formula & space group & functional & result \\
\hline
Ge5C3 & P-43m, No. 215 & PET-OMat-S (machine-learned potential) & lowest zone-center optical phonon frequency (negative if imaginary) 135.8 cm⁻¹ \\
CTe2 & Cmce, No. 64 & rVV10 & lowest zone-center optical phonon frequency (negative if imaginary) 30.21 cm⁻¹ \\
Na2LiWO3Br3 & R3, No. 146 & PET-OMAD-S (machine-learned potential) & lowest zone-center optical phonon frequency (negative if imaginary) 17.87 cm⁻¹ \\
Cu2GaAlO4 & P-3m1 & GGA-PBEsol & lowest zone-center optical phonon frequency (negative if imaginary) 60.94 cm⁻¹; ε∞ (isotropic average) 5.787; zero-frequency electronic refractive index (directional average) 2.406; ne − no -0.320 \\
CsNaLiNiO2 & I-4m2, No. 119 & PET-OMat-S (machine-learned potential) & lowest zone-center optical phonon frequency (negative if imaginary) -198.7 cm⁻¹ \\
RuAgP & F-43m & GGA-PBEsol & lowest zone-center optical phonon frequency (negative if imaginary) 198.7 cm⁻¹ \\
Zr2OsSi2 & C2/m & MACE-MPA-0 (machine-learned potential) & lowest zone-center optical phonon frequency (negative if imaginary) 99.01 cm⁻¹ \\
In4B2N4AsP & Cm, No. 8 & PET-OMat-S (machine-learned potential) & lowest zone-center optical phonon frequency (negative if imaginary) 76.65 cm⁻¹ \\
barium selenide Ba4Se3 & R-3m, No. 166 & r²SCAN & lowest zone-center optical phonon frequency (negative if imaginary) 31.67 cm⁻¹ \\
Pd-Al compound Pd3Al & Fm-3m, No. 225 & PET-MAD-S 1.6 (machine-learned potential) & lowest zone-center optical phonon frequency (negative if imaginary) 144.8 cm⁻¹ \\
titanium hafnium oxide Ti3HfO & Pm-3m, No. 221 & SevenNet-0 (machine-learned potential) & lowest zone-center optical phonon frequency (negative if imaginary) 95.03 cm⁻¹ \\
Pb4ZnSeTe4 & I4/mmm, No. 139 & SevenNet-l3i5 (machine-learned potential) & lowest zone-center optical phonon frequency (negative if imaginary) -122.9 cm⁻¹ \\